Calculated properties

SevenNet-l3i5 (machine-learned potential) predicts that a neutral Al vacancy (site 2 of 2) in AlGaN2 (P3m1) (32-atom cell, from the pure elements) has a ΔEf of 9.04 eV.
DFT (PBEsol) gives alpha-Sr2VO4 (I4/mmm, tetragonal) (remark: doubtful: it includes the strain energy of another functional's geometry) a ΔEf of -2.88 eV per atom.
DFT (PBEsol) predicts that trigonal Ge3C (P3m1, trigonal) has a unit-cell parameter a of 3.586 angstrom, a lattice constant c of 6.130 angstrom, a crystallographic density Dx of 5.594 g/cm³, an average nearest-neighbour interatomic distance of 2.127 angstrom and a minimum atomic pair distance r_min of 2.009 angstrom.
DFT (PBE) gives cubic TaAg3(111) surface (Pm-3m, cubic) (9.6 Å thick film) a N(E) within ~0.2 eV of EF of 1.559 states/eV per atom.
r2SCAN meta-GGA gives the (001) surface of α-PbF2 (Pnma) (3.8 Å film) a calculated direct band gap of 5.233 eV. In the lab, bulk PbF2 (CaF2 type, Fm-3m) shows a band gap of 5.0 eV (approximate).
Stillinger-Weber (force field) predicts that Zn2SeS (P-4m2) has an incompressibility of 84 GPa.
r2SCAN meta-GGA gives orthorhombic Nb2VC3 (Immm, orthorhombic) (remark: doubtful: it includes the strain energy of another functional's geometry) a NbC–VC mixing energy (Fm-3m endmembers as reference) of 47.75 meV/atom.
AM05 gives neutral antisite Zr on the Hf sublattice (ZrHf) (site 1 of 2) in orthorhombic ordered Hf0.75Zr0.25O2 (Pmm2, orthorhombic) (vs. pure elements, 48 atoms/cell) (remark: doubtful: it includes the strain energy of another functional's geometry) a ΔEf of 0.28 eV.
r2SCAN meta-GGA predicts that Cd at the In position (CdIn) in cubic AuIn2 (Fm-3m, cubic) (sublattice concentration 1/16) has a unit-cell parameter a of 6.569 angstrom, an average distance from the impurity site to the 4 nearest atoms of 2.862 angstrom and a relative variation of the volume per atom of -0.117 %.
DFT (PBE) predicts that Ag at the Cu position (AgCu) (site 1 of 4) in trigonal LiCu3In2 (P-3m1, trigonal) (5.56% Ag-doped) has a N(E) within ~0.4 eV of EF of 0.389 states/eV per atom.
DFT (PBE) gives tetragonal ordered Ga0.2Al0.8As(100) surface (I-4, tetragonal) (9.0 Å thick film) an electron affinity (EA) of 4.23 eV.
DFT (PBE) gives Al substituting for Zn (site 1 of 3) in MgZn3O4 (P3m1) (1 in 12) a substitution energy of -2.65 eV.
MACE-MPA-0+D3(BJ) (machine-learned potential) predicts that InSbSeTe2 (R3m) (remark: without LO-TO splitting) has a highest-frequency Γ mode without LO–TO splitting of 182 cm-1.
r2SCAN meta-GGA gives In at the Sn position (InSn) (site 2 of 3) in monoclinic Ge2Sn3SiN8 (Pm, monoclinic) (sublattice concentration 1/6) (remark: doubtful) a total spin magnetic moment of the cell of 0.997 μ_B.
DFT-LDA gives a neutral Se-on-Te antisite (6-fold site) in Sb4Se3Te3 (P-1) (30-atom cell, from the pure elements) a ΔEf of -0.28 eV.
DFT (PBEsol) gives neutral interstitial P (P_{i}) in rhombohedral Na4HgP2 (R-3m, rhombohedral) (calculated in a cell of 28 atoms) a total spin magnetic moment of the cell of 1 μ_B and a maximum local spin moment of 0.166 μ_B.